Calculated properties

formula  symmetry  system  theory  remark  result
wurtzite gallium nitride  -  N self-interstitial (N(i)), charge +1, spin 1, about Cs symmetry, nucleus: Ga with 4 N at 1.90 to 1.96 Å, 1.96 Å from the atom with the most spin  DD-PBE0 on HSE06 geometries  -  ⁶⁹Ga quadrupole coupling constant 43.8 MHz; Voronoi atomic spin population ρ 0.034 electrons
β-Si3N4  P63/m  Ge on N's site, on the N site with 3 Si neighbours at a mean 1.73 Å, net spin 0 μB at charge +1 and 1 μB at charge 0  DD-r2SCAN  one charge is never the lowest (negative U)  ΔQ (+1/0) 3.85 amu^½ Å; maximum displacement of any atom between the q = +1 and q = 0 geometries 0.41 Å
InGaZnO4:W (R3m, 25% substitution on the Zn site, [W] = 3.1×10²¹ cm⁻³)  -  crystal with Ga and Zn in separate layers, periodic array of neutral dopants, at the undoped r2SCAN lattice, site symmetry m, no spin-orbit coupling  r2SCAN meta-GGA  not checked against measurements; another form is close in energy, and other methods may prefer it; its carriers are neither clearly free nor bound; the valence band edge is ill-defined  shift on doping of the fourth-lowest level into which the valence band edge splits (majority spin) -0.470 eV; spectral weight of the fourth-lowest level into which the valence band edge splits (majority spin) 28 %
clean amorphous InGaZnO4  -  C atom (bonded to 3 H and C; C-C 1.53 Å; one of 3 alike) of intact adsorbed SiH3(NiPr2), coverage 0.86 per nm²  r2SCAN on r2SCAN+rVV10 geometries  one small patch, and a learned potential made the glass; partly dissociated, with a bond stretched by over 18%; at best metastable, as a reacted form is lower; a bond of the surface opens  ground-state Bader charge of C 0.04 e; Q_Bader of C (final state, incl. core-hole charge) -1.10 e; Bader electrons gained by the adsorbate upon core-hole creation (overestimates the charge transfer) 0.16; full span of initial-state C 1s XPS shifts within the set of like atoms (highest − lowest) 0.26 eV
amorphous SiO2 film surface with an areal OH density of 4.1/nm²  -  reaction [C5H13O2Si]* + Mo(cht)(CO)3 → [C5H13O2Si]Mo(cht)(CO)2* + CO (Mo(cht)(CO)3 = tricarbonyl(cycloheptatriene)molybdenum) at a full inhibitor layer of trimethoxy(propyl)silane (bound by Si(nPr)(OMe)3 + H* → SiC5H13O2* + CH4O; 2.8 per nm²), less one molecule per cell,, 1.45 nm² cell, gas at 10 Pa  transition-state theory on r2SCAN+rVV10  not checked against measurements; from a constrained structure, not a true saddle; one patch of a glass that a learned potential made; the constraint may raise the top; the slab has a lower form; with estimated vibrations  log10 of the frequency factor for reaction of the adsorbed molecule in s⁻¹ at 250 °C 12.6; base-10 logarithm of the unimolecular rate constant from the adsorbed state in s⁻¹ at 250 °C -7.2
isolated slab with 4 metal-atom layers built from bulk P42/nmc HfO2 in the (110) orientation  -  indexed on a 3.6 × 3.6 × 5.2 Å cell, bare, held to its symmetry  r2SCAN+rVV10  the same calculation in HSE06 missed its lab check; keeps its phase only while its symmetry is held; the k-mesh can miss a band edge  depth of the bulk valence band maximum below the average of the two surface vacuum levels 8.35 eV
gaseous InMeI2⁺  -  doublet, cation of: diiodo(methyl)indium  ωB97X-D3(BJ)  -  energy of zero-point vibrations 1.018 eV; highest harmonic vibrational frequency 3208 1/cm
LaSi2  I41/amd  La on Si's site paired with interstitial Si, lowest such form found  r2SCAN + dilute-defect thermodynamics  not checked against measurements  E_f^eff (300 °C, stoichiometric) 7.15 eV; apparent activation energy of defect formation at 300 °C for a 0.2 at.% La excess 5.64 eV; apparent activation energy of defect formation at 300 °C for a 0.2 at.% Si excess 7.91 eV
anatase-type TiO2 containing 1 interstitial H and 1 Ti-site Ga for every 16 formula units  -  lowest arrangement found, stress-free, space group P1  HSE06 on r2SCAN+rVV10 geometries  not checked against measurements  calculated band-gap energy 3.70 eV
Si2N2O (amorphous)  -  one Ne atom, at one cell's bottleneck, in a ring of 5 Si, 4 N and 1 O atoms, centred 1.61 Å from the nearest atom of the undisturbed glass, closest contact Ne to O 2.12 Å  PBE0-D3(BJ) on r2SCAN+rVV10 geometries  not checked against measurements; a learned potential made the glass  Ea for permeation (highest transition state on the easiest route through the glass vs. the free gas) 2.91 eV; diffusion barrier (highest point on the lowest-barrier path through the glass, relative to the lowest-energy site) 2.89 eV
amorphous multicomponent oxide with In, Ga and Zn cations in a mole ratio of 10:1:1  -  O atom (bonded to 3 In and 1 Ga; to 2 In and 1 Ga without the defect; 1.96 Å from the defect) at interstitial H (charge -1; as a hydroxyl; nearest metals In at 2.4 Å, In at 2.5 Å, In at 2.5 Å, In at 2.6 Å and In at 3.1 Å)  LAK on r2SCAN geometries  such values missed their lab check; a learned potential made the glass; it may ionize in a larger cell; metals trap two of the electrons, and in HSE06 such forms are almost never as stable as charge +1; includes a lasting rearrangement of the glass  nuclear quadrupole coupling constant C_Q of ¹⁷O -1.58 MHz
decomposition CH3N(CH3)CH2C(CH2)O* → CH3N(CH3)CHC(CH2)O* + H* over Ni-terminated δ-Ni2Si(100), indexed with b < a < c  -  -  rev-vdW-DF2  -  dTS(C-H), breaking bond 1.44 Å; imaginary frequency of the transition state (magnitude, rigid slab) 468 1/cm; total net Bader charge of the adsorbed species in the TS geometry -0.30 e; zero-point energy correction to the forward activation energy -0.22 eV
tetragonal tungsten disilicide  I4/mmm, No. 139  freestanding (110) thin film (t = 0.45 nm), 2 atomic layers  r2SCAN meta-GGA  this method missed its lab check on elements' work functions  work function 4.36 eV
breakdown of Mo(PF2)2(PF3)3 already adsorbed on molybdenum (110) into Mo(PF2)(PF3)3* and PF2*  -  -  r2SCAN+rVV10//rev-vdW-DF2  this method puts whole depositions too far uphill; a bond is so stretched that an adsorbate may be little more than its pieces  ΔE of reaction with adsorbates at infinite separation -0.05 eV
polar orthorhombic (Pca21) Hf0.5Zr0.5O2 with Sc on 12.5% of the cation sites and Ta on 12.5% of the cation sites  -  stress-free, one quasi-random Hf12Zr12Sc4Ta4O64 cell, uniform polarization reversal with the polar and spacer layers swapping roles  r2SCAN+rVV10  another path to the same state is lower  saddle-point volume per cation site 35.01 Å^3; calculated band-gap energy (at the transition state) 4.50 eV
amorphous Ga-Zn oxide (Ga:Zn = 2:1)  -  O atom (bonded to 3 Ga; 3.07 Å from the defect) at an O vacancy (charge 0; the missing O was bonded to 3 Ga; nearest metals Ga at 1.4 Å, Ga at 1.6 Å, Ga at 2.3 Å, Zn at 3.2 Å and Ga at 3.3 Å)  r2SCAN meta-GGA  such values missed their lab check; a learned potential made the glass  nuclear quadrupole coupling constant C_Q of ¹⁷O 5.90 MHz; quadrupolar asymmetry 0.46
amorphous multicomponent oxide with In, Ga and Zn cations in a mole ratio of 1:2:1  -  H atom (neighbours In at 1.86 Å (which has 4 O), Zn at 1.87 Å (3 O), Ga at 2.19 Å (3 O); nearest O at 2.68 and 2.73 Å) at an O vacancy holding one H (charge 0; as H on metal; the missing O was bonded to 2 In and 1 Ga; nearest metals Zn at 1.7 Å, Ga at 1.9 Å, In at 2.4 Å, In at 2.5 Å and In at 3.8 Å)  r2SCAN meta-GGA  not checked against measurements; a learned potential made the glass; it may ionize in a larger cell; this form is never the stable one in HSE06  ¹H isotropic hyperfine coupling constant 50.7 MHz; smallest-magnitude eigenvalue of the ¹H hyperfine matrix 38.8 MHz; ¹H A-tensor principal value (middle by absolute value) 39.7 MHz; largest-magnitude principal value of the ¹H hyperfine tensor 73.4 MHz
Ge(100) slab with Cl surface coverage of 6.3 atoms per square nanometre, built from the bare p(2×2) surface with buckled dimers  -  reaction 1/2 Cl2(g) → Cl(surface), 1.28 nm² cell  HSE06//r2SCAN+rVV10  r2SCAN+rVV10 missed its lab check on metals  average reaction energy from zero to this coverage -2.05 eV; coverage-averaged reaction energy, 4.7 nm⁻² → this coverage -2.00 eV
gas-phase dissociative electron attachment e⁻ + B(allyl)Cl2 → B(allyl)Cl + Cl⁻  -  -  B2GP-PLYP-D3(BJ)//ωB97X-D3(BJ)  not checked against measurements  thermochemical onset at 0 K 1.06 eV
cubic SiC (3C, F-43m) with 3.7% of the carbon atoms replaced by gallium (1.8×10²¹ cm⁻³)  -  periodic array of neutral dopants, at the undoped r2SCAN lattice, no spin-orbit coupling  TASK on r2SCAN geometries  not checked against measurements  band velocity relative to the undoped band's (corrected for the array's band folding, valence band, at the level that one hole per dopant would reach) 0.79; percentage of spectral weight left in the unfolded valence band at the level reached if each dopant contributed one hole 66 %; share of the band on Ga (valence band, at the level that one hole per dopant would reach) 2.3 %; share of the band on the replaced atom before doping (valence band, at the level that one hole per dopant would reach) 2.7 %
orthorhombic LuSn2 intermetallic  Cmcm, No. 63  r2SCAN structure, axes c < a < b  HSE06 + Boltzmann transport with a constant mean free path  the same calculation in r2SCAN missed its lab check; the mean Hall coefficient's sign depends on the scattering that is assumed  ordinary Hall coefficient R0 at 295 K in a weak field parallel to a (negative for electron-like carriers) 0.519 ×10⁻¹⁰ m³/C; initial slope dρ_H/dB of the ordinary Hall resistivity for B ∥ b at 295 K (negative if electron-like) -0.369 ×10⁻¹⁰ m³/C; 295 K low-field ordinary Hall coefficient (B along c, electrons negative, holes positive) -0.137 ×10⁻¹⁰ m³/C; orientation-averaged normal Hall coefficient at 295 K (low field, negative for n-type conduction) 0.004 ×10⁻¹⁰ m³/C
the aqueous cleavage of the Ga-P bond of Ga(OH)2(H2O)-PH2 (a cluster model of GaP) by water  -  no further explicit waters, etchant at 1 mol/L, hydrolysis  PBE0-D3(BJ)/SMD//B3LYP-D4  this method missed its lab check; includes the metal's uptake of water; the metal may hold too few waters  ΔG of the reactant complex vs. separated reactants (25 °C) -0.1 kJ mol⁻¹; Gibbs energy of the first transition state relative to the separated reactants (2 H transfers, 25 °C) 69.1 kJ/mol; G_INT − ΣG(isolated reactants) at 25 °C for the intact-bond intermediate with nothing new on the metal apart from water 13.9 kJ mol⁻¹; Gibbs free energy change from the separated reactants to the product complex at 25 °C 10.9 kJ mol⁻¹
gaseous MoOF2  -  -  r2SCAN-D4//ωB97X-D3(BJ)  the singlet is spin-contaminated, so the true gap may be twice this  ES − ET 23.2 kJ mol⁻¹
chlorinated (0001) face of α-phase Al2O3 with surface densities of 5.1 nm⁻² for terminal Cl and 5.1 nm⁻² for μ-OH  -  etch step *AlCl + *OH + HF(g) + HF(g) → *AlCl-F + HF(g) + H2O(g) (HF turning OH into H2O, with a second HF as the proton's relay), 1.37 nm² cell  r2SCAN+rVV10  not checked against measurements; the product is barely a minimum  reverse barrier height measured from the adsorbed product state 0.02 eV
gaseous Ni(CH3)Cp  -  -  PW6B95-D3(BJ)//ωB97X-D3(BJ)  the singlet is spin-contaminated, so the true gap may be twice this  ES − ET 37.6 kJ mol⁻¹
isolated neutral Ga–Ag diatomic system  -  lowest electronic state found, head-on collision, by centre-of-mass energy  scalar-relativistic ωB97M-V  not checked against measurements  minimum interatomic separation R_min in a collision at 1 eV 1.898 Å; minimum interatomic separation R_min in a collision at 3 eV 1.786 Å; minimum interatomic separation R_min in a collision at 10 eV 1.589 Å; minimum interatomic separation R_min in a collision at 30 eV 1.366 Å; minimum interatomic separation R_min in a collision at 100 eV 1.108 Å; minimum interatomic separation R_min in a collision at 300 eV 0.867 Å
Mg in place of Al at the 180° domain wall on (21-30) in wurtzite AlN  -  an IDB* with a kink every 2½ cells, whose step moves those kinks, charge -1, one defect per 123 Å² of wall  LDA on r2SCAN+rVV10 geometries  not checked against measurements; uncorrected for its images' field, which can attract the wall  defect–domain-wall binding energy (positive = attractive) 0.079 eV; unsigned energy difference of the defect between the two domains 0.000 eV
process H2O2 + GeCl3(OGeH3) → GeCl3(OOH) + GeH3(OH) in the aqueous phase  -  undissociated molecules at 1 mol/L in pure water, no explicit solvent  ωB97M-V/C-PCM//B3LYP-D4  checked against only a few measurements  ΔrG(25 °C) 28.5 kJ mol⁻¹
isolated neutral Zn–Xe diatomic system  -  lowest electronic state found, the interaction energy over the bare nuclei's repulsion  scalar-relativistic r2SCAN  not checked against measurements  Coulomb screening function at an internuclear distance of 0.7 Å 0.0230; Coulomb screening function at an internuclear distance of 0.8 Å 0.0160; Coulomb screening function at an internuclear distance of 0.9 Å 0.0110; Coulomb screening function at an internuclear distance of 1 Å 0.00760; Coulomb screening function at an internuclear distance of 1.1 Å 0.00537; Coulomb screening function at an internuclear distance of 1.2 Å 0.00387
breakup of surface-bound Ti(CH3)2 into surface-bound Ti(CH2)(CH3) and H fragments on (021)-oriented, Si-terminated C49 TiSi2 (crystal axes chosen so that a < c < b)  -  -  optB88-vdW//rev-vdW-DF2  this method puts whole depositions too far uphill; a bond is so stretched that an adsorbate may be little more than its pieces  ΔE of reaction with adsorbates at infinite separation -0.24 eV
CCHCHCHCCHC/Ir(111)  -  -  rev-vdW-DF2  -  shortest C–Ir bond length between adsorbate and surface 1.98 Å; length of the longest C-C bond within the adsorbed species 1.47 Å
polar orthorhombic (Pca21) Hf0.5Zr0.5O2 with Sr on 3.12% of the cation sites and compensating vacancies on 1.56% of the O sites  -  (111) film at 0% biaxial strain, one quasi-random Zr16Hf15SrO63 cell  r2SCAN meta-GGA  not checked against measurements  calculated band-gap energy (counting any defect levels) 4.09 eV